Calculated properties

Q: What does RPBE + dilute-defect thermodynamics give for Si_Pt in Pt2Si [I4/mmm] (remark: not checked against measurements)?
A: The low-T effective defect formation energy, E_f^eff, for the on-stoichiometry crystal is 2.61 eV.

Q: What does r²SCAN give for a Ga atom (neighbours O at 1.83, 1.93, 1.95 and 2.01 Å; H at 1.81 Å; nearest metal Zn at 2.89 Å; 1.81 Å from the defect) at an O vacancy holding two H (charge +2; as one H on metal and a hydroxyl; the missing O was bonded to 2 In and 1 Ga; nearest metals Ga at 1.9 Å, In at 2.1 Å, In at 2.2 Å, Ga at 3.2 Å and Ga at 3.2 Å) in non-crystalline In–Ga–Zn oxide with [In]:[Ga]:[Zn] = 1:3:2 (remark: not checked against measurements; a learned potential made the glass; without the cell's charged background, about 0.2 eV higher per unit of positive charge; with the core hole its sign may differ)?
A: The Ga 1s binding energy shift in the initial-state approximation, relative to the Ga mean in the pristine film is 1.02 eV and the defect-induced initial-state shift in the Ga 1s binding energy of the same atom is 0.81 eV.

Q: What does r2SCAN + T-matrix and Boltzmann transport give for F on Sb's site in zinc-blende GaSb [F-43m] (neutral, F relaxed off the site, like an interstitial beside a vacancy) (remark: this method missed its lab check)?
A: The n_defect for a 10% reduction in κL at room temperature is 3.1e+18 cm^-3 and the n_defect for a 50% reduction in κL at room temperature is 4.2e+19 cm^-3.

Q: What does rev-vdW-DF2 give for BH3 adsorbed on Cu(111) (remark: this method missed its lab check on binding energies)?
A: The G_ads (harmonic), 10 Pa, 200 °C is -0.27 eV, the G_ads (harmonic), 10 Pa, 300 °C is -0.04 eV and the G_ads (harmonic), 10 Pa, 400 °C is 0.20 eV.

Task: estimate the optB88-vdW//r2SCAN+rVV10 result for aniline adsorbed on adsorbate-free amorphous HfO2 (1.19 nm² of surface per supercell) (remark: not checked against measurements; one patch of a glass that a learned potential made).
Answer: energy of molecular adsorption, with negative values meaning bound -2.08 eV

Task: estimate the HSE06 on r2SCAN geometries result for a Zn atom (bonded to 3 O; to 4 O without the defect; 2.43 Å from the defect) at an O vacancy holding one H (charge -1; as H on metal; the missing O was bonded to 1 In, 1 Ga and 2 Zn; nearest metals Ga at 1.9 Å, Zn at 2.4 Å, Zn at 2.5 Å, In at 2.9 Å and Ga at 3.4 Å) in amorphous InGaZnO4 (cooled at 270 K/ps) (remark: such values missed their lab check; a learned potential made the glass; it may ionize in a larger cell; metals trap two of the electrons, and in HSE06 such forms are almost never as stable as charge +1).
Answer: nuclear quadrupole coupling constant C_Q of ⁶⁷Zn 60.1 MHz

Task: estimate the PBEsol result for Si3N4 [P6_3/m] (β-Si3N4 type, strained along the (11-20) normal, no transverse cell relaxation) (remark: not checked against measurements).
Answer: theoretical strength in uniaxial strain, taken at the first true-stress peak 55.1 GPa and nominal tensile strain at the stress maximum 21 %

Q: What does rev-vdW-DF2 give for a supported In_3 cluster on a single layer of WSe2 (lowest total energy among the structures sampled, no cluster-surface reaction) (remark: the same calculation in r2SCAN+rVV10 missed its lab check)?
A: The island binding energy per atom with respect to well-separated adatoms (> 0 if bound) is 0.43 eV, the detachment energy of one atom to an isolated adatom is 0.82 eV and the per-atom atomisation energy of the adsorbed cluster into gas-phase atoms, leaving the clean slab is 1.37 eV.

Task: estimate the r2SCAN+rVV10 result for AlN(10-10), with one F on each top Al and one H on each top N, after adsorbing 1.1 HF per nm² (periodic surface cell, 0.93 nm² in area).
Answer: number of cleaved back bonds in the supercell 0.0

Task: estimate the PBEsol result for the band of the symmetric C-H stretch of CH3 bonded to three Ru (one mode per cell) at the reacting site before the step Me* + H* → CH4 (earlier: CH4 dissociates at a bond to H) on clean Ru(0001) surface (computational cell 1.0 nm² in area).
Answer: avg. bond length (stretching bonds) 1.141 Å

Task: estimate the LDA on r2SCAN+rVV10 geometries result for an MFM capacitor at V = 0 (film: Pca21 Hf0.5Zr0.5O2 (111), both electrodes: Ru (0001)) (6 cation layers, ordered alloy, hcp Ru strained to match the film, abrupt interfaces, single domain, polarization referenced to cubic fluorite) (remark: not checked against measurements).
Answer: electric field across the film thickness (negative when opposing the polarisation) 1.2 MV/cm

Q: What does r2SCAN+rVV10 give for tetragonal ZrO2 (P42/nmc) with cation sites 3.12% occupied by Ge and O sites 3.12% vacant, uncompensated (fully relaxed, single Zr31GeO62 SQS)?
A: The mean Ge charge state from Bader partitioning, positive for electron loss is 0.40 e, the mean Zr charge state from Bader partitioning, positive for electron loss is 2.68 e and the mean O charge state from Bader partitioning, positive for electron loss is -1.35 e.

Q: What does ωB97M-V//ωB97X-D3(BJ) give for the gas-phase dissociation MoHF3⁻ → MoF3 + H⁻ (remark: not checked against measurements)?
A: The reaction energy for dissociation at 0 K is 3.17 eV.

Task: estimate the LAK on r2SCAN geometries result for a Ga atom (with a share of the trapped electrons; neighbours O at 1.85, 1.86 and 1.87 Å; nearest metal In at 2.48 Å; 4.38 Å from the defect) at interstitial H (charge -1; as a hydroxyl; nearest metals Ga at 2.3 Å, Ga at 2.4 Å, In at 2.6 Å, Ga at 2.8 Å and Ga at 3.0 Å) in amorphous In-Ga oxide (In:Ga = 1:5) (remark: such values missed their lab check; a learned potential made the glass; metals trap two of the electrons, and in HSE06 such forms are almost never as stable as charge +1; the sign means little, as η is near 1).
Answer: ⁷¹Ga quadrupole coupling C_Q (eQV_zz/h) -19.2 MHz and quadrupole asymmetry parameter η 1

Task: estimate the HISS + transition-state theory with r2SCAN prefactors result for an O vacancy in amorphous In-Ga-Zn oxide (In:Ga:Zn = 5:1:6) (162-atom sample no. 7) (remark: a learned potential made the glass; not checked against measurements; the highest saddle's energy is only estimated; corrected for the glass's own relaxation).
Answer: effective activation energy of defect diffusion, charge state +2, 100 to 400 °C 1.38 eV and log10 D0 (cm²/s), q = +2, 100–400 °C -2.1

Task: estimate the ωB97M-V//ωB97X-D3(BJ) result for the gas-phase ion-pair formation e⁻ + AsI2 → AsI⁺ + I⁻ + e⁻ (remark: not checked against measurements).
Answer: minimum energy thermochemically required for the reaction at 0 K 7.38 eV

Q: What does r2SCAN + T-matrix and Boltzmann transport give for H_i in α-GaN (+1 charge state, 1 × 10²⁰ defects per cm³, excluding scattering by free carriers, isotropic average) (remark: this method missed its lab check on dopants that give free carriers; the defect's scattering is probably a little low; rough, as an atom is too loosely held to be harmonic)?
A: The lattice thermal conductivity at room temperature with defect scattering from force-constant changes only (defect mass neglected) is 102 W/m·K.

Q: What does r2SCAN+rVV10 give for AlMe3 adsorbed on GaAs(100)-(2×2), ending in As-S pairs (molecular adsorption, coverage 0.78 nm⁻²) (remark: at best metastable, as a reacted form is lower in r2SCAN+rVV10)?
A: The net QTAIM charge of the adsorbate is -0.01 e and the vacuum energy level shift on adsorption is 0.21 eV.

Task: estimate the r²SCAN result for the H_i–Ge_Si complex in c-Si (overall spin moment 1 μB when the defect charge is 0, 0 μB when it is -1, metastable arrangement when it is 0) (remark: one charge is never the lowest (negative U); such barriers missed their lab check, and real ones can be far lower).
Answer: Marcus electron-capture barrier, q = 0 0.41 eV and hole capture barrier from Marcus theory (initial charge state -1) 0.03 eV

Task: estimate the RPBE result for C migration by the interstitial mechanism in Mo [Im-3m] (path: the lowest for long-range travel).
Answer: migration energy ΔEm 1.25 eV

Q: What does r²SCAN give for the Σ29 (730)[001] symmetric tilt grain boundary in bcc Nb (remark: not checked against measurements; may depend on the cell's size)?
A: The Griffith work of fracture to the crystal's plain, relaxed surfaces is 3.57 J/m2.

Q: What does PBEsol give for Al vacancy in Pd2Al3 [P-3m1] (remark: the same calculation in r2SCAN missed its lab check on diffusion in compounds)?
A: The migration barrier in the basal plane is 1.01 eV, the basal-plane diffusion activation energy Q, E_f + Em, stoichiometric composition at 300 °C is 3.10 eV, the migration energy Em (∥ c) is 1.00 eV and the c-axis diffusion activation energy Q, E_f + Em, stoichiometric composition at 300 °C is 3.09 eV.

Q: What does harmonic transition-state theory on r2SCAN+rVV10//rev-vdW-DF2 give for the reaction CoCp2* → Co(cyclo[CCHCHCHCH])(Cp)* + H* on Co/Si-terminated CoSi(100) (remark: the same calculation in rev-vdW-DF2 missed its lab check on barriers; the slab's lower magnetic state isn't used)?
A: The base-10 logarithm of the per-site reverse rate constant in s⁻¹ at 300 °C and unit coverages is 0.6 and the log10 γ at 300 °C, γ = reaction probability per gas-surface collision is 0.0.

Q: What does optB88-vdW//rev-vdW-DF2 give for the reaction CH2CCHCCH2* → CH2CCH* + CH2C* on Al/Sc-terminated Al3Sc(111) (remark: the same calculation in rev-vdW-DF2 missed its lab check)?
A: The energy barrier for the surface reaction from the adsorbed initial state is 1.05 eV.

Q: What does transition-state theory on ωB97M-V//r2SCAN+rVV10 give for Hf(NO3)4 adsorbed on a full inhibitor layer of acetic acid (bound by AcOH + OH* → C2H3O2* + H2O; 3.4 per nm²) on a-SiO2 with an OH site density of 4.1 sites/nm² (1.45 nm² of surface per supercell) (remark: not checked against measurements; one patch of a glass that a learned potential made; the slab has a lower form; with estimated vibrations)?
A: The Arrhenius E_des for intact molecular desorption at 250 °C is 1.51 eV, the log10[k_des,mol (s⁻¹)] at 150 °C is 2.5, the log10[k_des,mol (s⁻¹)] at 250 °C is 6.0 and the log10[k_des,mol (s⁻¹)] at 350 °C is 8.3.

Q: What does r²SCAN give for O vacancy (V_O) in an MIM stack of monoclinic HfO2(010) with TiN(001) electrodes, 3.7 more O atoms/nm² (9.6 angstrom from the electrode's outer atomic plane at interface no. 1, inside monoclinic HfO2, bonding partners 4 Hf, 9.4×10¹³ per square centimetre) (remark: one site in one model; another charge is nearly as low)?
A: The charge state at the electrode Fermi level is 1 e, the Bader electron transfer from the defect to the electrode is 0.57 and the shortest distance between Hf atoms across the vacancy is 3.53 Å.

Q: What does r²SCAN give for In-doped wurtzite Al0.75Sc0.25N with In on 8.33% of cation sites (fully relaxed, single Al32Sc12In4N48 SQS) (remark: the same calculation in r2SCAN+rVV10 missed its lab check)?
A: The high-frequency relative permittivity ε∞ perpendicular to c is 4.95 and the out-of-plane optical dielectric constant (parallel to c) is 5.17.

Q: What does r²SCAN give for an In atom (bonded to 6 O at 2.11 to 2.43 Å) in amorphous In-Ga mixed oxide with a molar In-to-Ga ratio of 3:1 (pristine, quenched model 1) (remark: such values missed their lab check, which had only other elements; a learned potential made the glass; the sign means little, as η is near 1)?
A: The nuclear quadrupole interaction constant C_Q(¹¹⁵In) is -187 MHz and the quadrupole asymmetry parameter η is 0.98.

Q: What does PBEsol on r2SCAN geometries give for the model's 4 N atoms bonded to five Ti and one Al in the electrode in a stack of TiN(001)/amorphous Al2O3/TiN(001) with an excess of 5.2 O atoms nm⁻² (remark: atoms' shifts narrowly missed their lab check; one small model of the interface; the stack has a lower, rebuilt form)?
A: The average initial-state shift of the nitrogen 1s binding energy with respect to its mean value inside the electrode is -0.69 eV, the minimum initial-state N 1s core-level shift relative to the mean line inside the electrode is -0.74 eV and the N 1s ΔBE (initial state, max) vs. the electrode-interior average is -0.64 eV.

Q: What does r²SCAN give for an O atom (bonded to 1 In and 2 Ga; 2.94 Å from the defect) at an O vacancy (charge 0; the missing O was bonded to 1 In and 2 Ga; nearest metals Ga at 1.3 Å, Ga at 1.6 Å, In at 2.2 Å, In at 3.4 Å and Ga at 3.4 Å) in amorphous In-Ga-Zn oxide (In:Ga:Zn = 1:4:1) (remark: such values missed their lab check; a learned potential made the glass)?
A: The C_Q (e²qQ/h) of ¹⁷O is 4.34 MHz and the quadrupole asymmetry parameter η is 0.17.

Q: What does HSE06-D3//r2SCAN+rVV10 give for Cl2-adsorbed hydroxylated m-ZrO2 (-111) surface, 4.5 bridging OH groups/nm² (coverage 0.75 per nm², reacted: split into Cl (on Zr) and OHCl (with OH from the surface, on Zr), 1 Cl-Cl bond opened) (remark: not checked against measurements; other products may be lower)?
A: The adsorption energy with surface reaction, referenced to the gas-phase molecule (exothermic negative) is -1.02 eV.

Q: What does HISS + transition-state theory with a kT/h prefactor give for a regular O atom near the interface of amorphous Al2O3 on amorphous InGaZnO4 (0.7 Å into the amorphous InGaZnO4 from interface 2, total charge +1, reaction: O-H → H on another O, sought towards the channel's middle) (remark: one path at one site in one model; not checked against measurements)?
A: The base-10 logarithm of the zero-point-corrected forward rate in s⁻¹ at 125 °C is 10.6 and the base-10 logarithm of the zero-point-corrected forward rate in s⁻¹ at 400 °C is 11.8.